Calculated properties

We ran r2SCAN+rVV10 on an O-vacancy defect close to the Al2O3 (amorphous)/SnO(001) heterointerface (6.1 Å deep in the a-Al2O3 layer measured from interface 2, bonded to 3 Al) (remark: one site in one model; one charge is only metastable; not converged with the cell's size; a lower structure may be missing; the same calculation in HSE06 missed its lab check) and found that its defect transition level (+2/0) above EV of SnO is 0.41 eV.